Compound & System & Functional & Remark & Average reaction energy per adsorbate (uncoated surface and gas as reference, negative = favourable) [eV] \\
\hline
bare NiAl(110) & ordered monolayer of the phosphonic acid C12H27O3P (R-PO(OH)2 → RPO3* + H2, R = dodecyl), 3.46 molecules per nm², 2 per cell & BEEF-vdW on rev-vdW-DF2 geometries & not checked against measurements; the molecules pull a cation off the surface, and may etch it & -3.20 \\